DFT results

| compound | system | theory | remark | Fermi contact term for ⁶⁹Ga [MHz] | ⁶⁹Ga anisotropic hyperfine parameter b (A∥ = a + 2b) [MHz] |
|---|---|---|---|---|---|
| wurtzite GaN | complex formed by gallium-site cadmium and gallium-site manganese, charge +1, spin 1, about Cs symmetry, nucleus: Ga with 4 N at 1.92 to 2.03 Å, 3.2 Å from the atom with the most spin, mean of 2 alike | r2SCAN on HSE06 geometries | the isotropic part lacks core polarization; in a test radical the isotropic part was over 25% off the all-electron value | 28.8 | 2.24 |